Calculated properties

formula  symmetry  case  theory  heat of formation [eV atom⁻¹]
ZnGa4As4S  R3m  -  r2SCAN+rVV10  -0.52
HgZn4TeSe4  Imm2  -  r²SCAN  -0.67
SrRhPb  C2/m  -  r²SCAN  -0.53
Mn2Fe3Ge  I41/amd  -  r²SCAN  0.00
B2 Ir1 Mo2  Pnnm, #58  -  revTPSS  -0.47
Au2 Cd1 S1 Se3 Sn1  Cm, #8  -  r2SCAN+rVV10  -0.25
CuZn8Be8Ge16N32  P2  no spin  r²SCAN  -0.41
Cu2 Pb1 Y2  P4/mbm, #127  -  r²SCAN  -0.42